DFT results

Q: What does DFT (r2SCAN) give for Sr₂Si₃ in Cmcm ((001) biaxial strain, ε = +1.2%)?
A: The lattice parameter a is 4.831 angstrom, the unit-cell edge length b is 26.00 angstrom, the c-axis lattice parameter is 3.989 angstrom, the density is 3.441 g/cc, the average nearest-neighbor distance is 2.757 angstrom and the shortest center-to-vertex distance in the Si coordination polyhedron is 2.354 angstrom.
In experiments on unstrained Sr2Si3 (phase not stated), the density is 3.197 g/cm³ (X-ray).

Q: What does PET-OMAD-S+D3(BJ) (machine-learned potential) give for Hf4SnS10 in C2/m?
A: The formation energy is -1.47 eV per atom.